First-principles data

At the optB88-vdW//rev-vdW-DF2 level, the step Ta(C₂H₅)Br₄* + H* → TaBr₄* + C₂H₆* on Al₃Ta(110) with Al termination (remark: the same calculation in rev-vdW-DF2 missed its lab check; a lower minimum lies just before the saddle) shows an energy barrier measured from the isolated adsorbed reactants of 0.30 eV. According to r2SCAN+rVV10//rev-vdW-DF2, the reaction Ir(C2H4)2(Cp)* + H* → Ir(C2H4)2* + CpH* on Al/Ir-terminated IrAl(110) (remark: the same calculation in rev-vdW-DF2 missed its lab check; DFT didn't follow the whole path) has an energy barrier measured from the isolated adsorbed reactants of 0.98 eV. According to rev-vdW-DF2, the reaction CH2C(C)O* + O* → CHC(C)O* + OH* on Mo(110) (remark: this method missed its lab check) has an energy barrier measured from the isolated adsorbed reactants of 1.75 eV. According to RPBE//rev-vdW-DF2, the surface step Ru(C₂H₅)* + O* → Ru(CH₃CH)* + OH* on the (10-15) face of ruthenium has an energy barrier measured from the isolated adsorbed reactants of 1.30 eV. According to rev-vdW-DF2, the elementary step IrF₆* + Si* ⟶ IrF₅* + SiF* on Si-precovered Ir(111) at 7.8 Si per nm² (slab area 1.03 × 10⁻¹⁴ cm² per cell) (remark: this method missed its lab check on clean surfaces' barriers; the surface itself rearranges; an adsorbed state may be short-lived; it may split as it lands; only an estimate, as no saddle converged; the top lies below the separated reactants or products) has an energy barrier measured from the isolated adsorbed reactants of -0.91 eV. According to r2SCAN+rVV10//rev-vdW-DF2, the reaction SiBr* + H* → HBr* + Si* on Si/Ti-terminated C54-TiSi2(131) (axes a < b < c) (remark: the same calculation in rev-vdW-DF2 missed its lab check; a lower minimum lies just before the saddle; the saddle is mainly another motion than the bond's breaking; the top lies below the separated reactants or products) has an energy barrier measured from the isolated adsorbed reactants of 0.22 eV. According to r2SCAN+rVV10//rev-vdW-DF2, the reaction WCl₂* + H* → WCl* + HCl* on Si-terminated tetragonal WSi₂(112) (remark: the same calculation in rev-vdW-DF2 missed its lab check) has an energy barrier measured from the isolated adsorbed reactants of 1.88 eV. According to RPBE//rev-vdW-DF2, conversion of surface-bound cyclo[CCHCHCHCH] to cyclo[CCCHCHCH] by O adatoms, with OH* as co-product, on Rh(211) has an energy barrier measured from the isolated adsorbed reactants of 1.71 eV.